Within rev-vdW-DF2, Cu₃ZnSn₂O₆ in #99 (remark: doubtful: two programs disagree under rev-vdW-DF2) is found to have a near-Fermi-level density of states (DOS, window half-width ≈ 0.4 eV) of 0.408 states/eV per atom.
Within v2-sregTM, an aluminum-on-gallium substitution (Al_Ga) (site 1 of 3) in La₂Pd₃InGa₄ in #21 (1 in 12) is found to have a near-Fermi-level density of states (DOS, window half-width ≈ 0.4 eV) of 0.584 states/eV per atom.
A chromium-on-iron substitution (Cr_Fe) in FeCo₅ in #155 (1 in 4) was studied in DFT (r2SCAN), where its near-Fermi-level density of states (DOS, window half-width ≈ 0.4 eV) equals 0.987 states/eV per atom, its spin polarization near the Fermi level equals -59.38 %, its total spin moment per cell equals 45.01 μB and its largest atomic spin magnetic moment equals 2.821 μB.
Within DFT (r2SCAN), V in Im-3m is found to have a near-Fermi-level density of states (DOS, window half-width ≈ 0.4 eV) of 1.612 states/eV per atom, an arithmetic mean of the Voigt and Reuss shear moduli of 30.02 GPa, a modulus of elasticity (Hill average) of 85.65 GPa, an elastic stiffness c11 of 276.0 GPa, an elastic stiffness c12 of 153.7 GPa and an elastic stiffness c44 of 17.84 GPa. As measured, it has a shear modulus of 46.4 GPa, a Young's modulus of 127 GPa, a C11 of 229 GPa (bcc), a C12 of 119.36 GPa (bcc) and a C44 of 43 GPa (single crystal, 300 K).
AgCu2I4 in I-4 was studied in DFT (LDA), where its near-Fermi-level density of states (DOS, window half-width ≈ 0.4 eV) equals 0.763 states/eV per atom.
A neutral sulfur-on-molybdenum antisite (S_Mo) (next to 5 S and 1 Se) in TiMo₃S₇Se in #6 (24-atom cell) was studied in rVV10, where its near-Fermi-level density of states (DOS, window half-width ≈ 0.4 eV) equals 0.467 states/eV per atom.
Within hybrid DFT (HSE06), a sheet of NiCuS4 is found to have a near-Fermi-level density of states (DOS, window half-width ≈ 0.4 eV) of 0.312 states/eV per atom.
Within HISS, a neutral titanium-on-copper antisite (Ti_Cu) in TiMoCu in #129 (24-atom cell) is found to have a near-Fermi-level density of states (DOS, window half-width ≈ 0.4 eV) of 0.489 states/eV per atom.
A neutral vacant aluminum site (Va_Al) (site 3 of 3) in Sr₂CaAl₉ in #166 (48-atom cell) was studied in HISS, where its near-Fermi-level density of states (DOS, window half-width ≈ 0.4 eV) equals 0.329 states/eV per atom.
Within DFT (LDA), a neutral vacant yttrium site (Va_Y) in Mg₂YSi₂ in #123 (30-atom cell) is found to have a near-Fermi-level density of states (DOS, window half-width ≈ 0.4 eV) of 0.318 states/eV per atom.
Within DFT (PBEsol), Sn substituting for Si in Sc3SiC in Pm-3m (1 in 7) is found to have a near-Fermi-level density of states (DOS, window half-width ≈ 0.4 eV) of 0.431 states/eV per atom.
anti-CdI2-type Ti₂O was studied in OFR2, where its near-Fermi-level density of states (DOS, window half-width ≈ 0.4 eV) equals 0.386 states/eV per atom.